First-principles data

| compound | case | method | remark | bond dissociation energy at 0 K [eV] |
|---|---|---|---|---|
| the gas-phase dissociation 1,4-C6H4(NH2)2 → C6H6N (SMILES Nc1cc[c]cc1) + NH2 | parent molecule: 1,4-diaminobenzene | r2SCAN-D4//ωB97X-D3(BJ) | not checked against measurements | 4.12 |
| the gas-phase dissociation ZrCl2Br → ZrClBr + Cl | - | r2SCAN-D4//ωB97X-D3(BJ) | not checked against measurements | 5.28 |
| gas-phase dissociation SiH3(StBu) → SiH3 + StBu | - | B2GP-PLYP-D3(BJ)//ωB97X-D3(BJ) | not checked against measurements | 3.56 |
| the gas-phase dissociation SnCl2(NMe2)2 → SnCl(NMe2)2 + Cl | - | r2SCAN-D4//ωB97X-D3(BJ) | not checked against measurements | 3.42 |
| reaction Co(NH2)2(g) → Co(NH2)(g) + NH2(g) | - | PBE0-D3(BJ)//ωB97X-D3(BJ) | not checked against measurements | 3.54 |
| reaction MnH(CO)2(g) → MnH(CO)(g) + CO(g) | - | CCSD(T)//ωB97X-D3(BJ) | not checked against measurements; a ground state's spin is unsure; spin-contaminated | 0.65 |
| dissociation of AlHBr2 into AlHBr and Br in the gas phase | - | PBE0-D3(BJ)//ωB97X-D3(BJ) | not checked against measurements | 4.21 |
| gas-phase dissociation HfCpCl2 → HfCl2 + Cp | - | ωB97M-V//ωB97X-D3(BJ) | not checked against measurements | 4.54 |